Calculated properties

According to r2SCAN+rVV10, Ca3Bi2F (Pnma) has a Ca-3d N(EF) per eV per Ca atom of 0.075, a Bi-6s N(EF) per eV per Bi atom of 0.005, a Bi-6p N(EF) per eV per Bi atom of 0.31 and a F-2p N(EF) per eV per F atom of 0.002. According to r2SCAN+rVV10, In3Te (Imma) has an In-5s N(EF) per eV per In atom of 0.099, an In-5p N(EF) per eV per In atom of 0.30, a Te-5s N(EF) per eV per Te atom of 0.037 and a Te-5p N(EF) per eV per Te atom of 0.16. According to r²SCAN, Ca5AgAu2 (I4/mcm) has a Ca-3d N(EF) per eV per Ca atom of 0.50, an Ag-4d N(EF) per eV per Ag atom of 0.029 and an Au-5d N(EF) per eV per Au atom of 0.036. At the r²SCAN level, Sc4C2F (R-3m) shows a Sc-3d N(EF) per eV per Sc atom of 0.78, a C-2p N(EF) per eV per C atom of 0.044 and a F-2p N(EF) per eV per F atom of 0.021. At the r²SCAN level, NdAuGe (P63mc) shows a Nd-5d N(EF) per eV per Nd atom of 0.51, an Au-5d N(EF) per eV per Au atom of 0.036, a Ge-4s N(EF) per eV per Ge atom of 0.007 and a Ge-4p N(EF) per eV per Ge atom of 0.12. At the r²SCAN level, Y2RhCu (Fm-3m) shows an Y-4d N(EF) per eV per Y atom of 0.68, a Rh-4d N(EF) per eV per Rh atom of 0.31 and a Cu-3d N(EF) per eV per Cu atom of 0.12. At the r²SCAN level, ScMgNb (P4/nmm) shows a Sc-3d N(EF) per eV per Sc atom of 0.77 and a Nb-4d N(EF) per eV per Nb atom of 0.88. According to r²SCAN, Ni5Se8 (F-43m) has a Ni-3d N(EF) per eV per Ni atom of 0.54 and a Se-4p N(EF) per eV per Se atom of 0.47. At the r²SCAN level, Mg3Pd20Si6 (Fm-3m) shows a Pd-4d N(EF) per eV per Pd atom of 0.24 and a Si-3p N(EF) per eV per Si atom of 0.49. According to r²SCAN, HfNi6Ge4 (P-6m2) has a Hf-5d N(EF) per eV per Hf atom of 1.25, a Ni-3d N(EF) per eV per Ni atom of 0.68, a Ge-4s N(EF) per eV per Ge atom of 0.028 and a Ge-4p N(EF) per eV per Ge atom of 0.31. According to r²SCAN, AuHf4S8 (F-43m) has an Au-5d N(EF) per eV per Au atom of 0.035, a Hf-5d N(EF) per eV per Hf atom of 0.68 and a S-3p N(EF) per eV per S atom of 0.060. According to r²SCAN, Cu3Zn (Imm2) has a Cu-3d N(EF) per eV per Cu atom of 0.081 and a Zn-3d N(EF) per eV per Zn atom of 0.007. At the r²SCAN level, Hf2ZrO (Pnna) shows a Hf-5d N(EF) per eV per Hf atom of 0.48, a Zr-4d N(EF) per eV per Zr atom of 0.50 and an O-2p N(EF) per eV per O atom of 0.030. According to r²SCAN, Y11Ir4In9 (Cmmm) has an Y-4d N(EF) per eV per Y atom of 0.61, an Ir-5d N(EF) per eV per Ir atom of 0.35, an In-5s N(EF) per eV per In atom of 0.026 and an In-5p N(EF) per eV per In atom of 0.33. According to r²SCAN, LaSc2Ag2Sn2 (R-3m) has a La-5d N(EF) per eV per La atom of 1.05, a La-4f N(EF) per eV per La atom of 0.057, a Sc-3d N(EF) per eV per Sc atom of 1.11, an Ag-4d N(EF) per eV per Ag atom of 0.058, a Sn-5s N(EF) per eV per Sn atom of 0.010 and a Sn-5p N(EF) per eV per Sn atom of 0.12. At the r²SCAN level, SrIrGa4 (Cmcm) shows a Sr-4d N(EF) per eV per Sr atom of 0.38, an Ir-5d N(EF) per eV per Ir atom of 0.40, a Ga-4s N(EF) per eV per Ga atom of 0.043 and a Ga-4p N(EF) per eV per Ga atom of 0.31.